[r2SCAN] B1 C1 Co2 O6 in No. 2: magnetic moment = 0.00 μB per atom
[r2SCAN] Li4 S3 Zn1 in No. 156: magnetic moment = 0.00 μB per atom
[HSE06] strontium gallium tantalate in No. 87: magnetic moment = 0.00 μB per atom
[PBE] hexagonal lanthanum tribromide: magnetic moment = 0.00 μB per atom
[r²SCAN+rVV10] Co1 K5 O2 Se1 in No. 123: magnetic moment = 0.00 μB per atom
[r²SCAN+rVV10] Br1 Ca1 Fe1 O2 in No. 99: magnetic moment = 0.00 μB per atom
[r²SCAN+D4] CuCd(OH)4 in P21: magnetic moment = 0.00 μB per atom
[PBE] Nb6 Ti2 Zr1 in No. 164: magnetic moment = 0.00 μB per atom
[r²SCAN+rVV10] K2CuMnCl6 in P4/m: magnetic moment = 0.40 μB per atom
[r2SCAN] F4 Mo1 Na1 in No. 14: magnetic moment = 0.00 μB per atom
[r²SCAN+rVV10] Al2 Se4 Sr1 in No. 40: magnetic moment = 0.00 μB per atom
[r2SCAN] La1 Zn2 in No. 191: magnetic moment = 0.14 μB per atom
[r2SCAN] PMW in No. 5: magnetic moment = 0.00 μB per atom
[r2SCAN] Ba1 Mo1 S4 in No. 88: magnetic moment = 0.00 μB per atom
[r²SCAN+rVV10] Ni2UO6 in P312: magnetic moment = 0.22 μB per atom
[PBE] Mg3 Nd1 in No. 194 (remark: 4f moments left out): magnetic moment = 0.00 μB per atom